Calculated properties

BaCaTc2O8 (P-3m1, No. 164)
functional: r²SCAN
formation energy from the elements: -2.18 eV atom⁻¹